| formula | case | theory | remark | average adatom–adatom binding energy per atom of the cluster, isolated-adatom reference (positive = attractive) [eV] | adatom detachment energy (one atom, final state an isolated adatom) [eV] | excess energy per atom relative to the bulk metal [eV] | cohesive energy per atom of the adsorbed cluster, including its bonding to the surface, vs. free atoms (positive = bound) [eV] |
|---|---|---|---|---|---|---|---|
| a 2-atom Mo cluster on α-cristobalite SiO2(101) with 4.9 Si-H per nm² | lowest form found, unreacted with the surface | PBEsol | the same calculation in r2SCAN+rVV10 missed its lab check; rests on an intact structure that is metastable against reacting with the surface | 2.36 | 4.73 | 4.63 | 2.49 |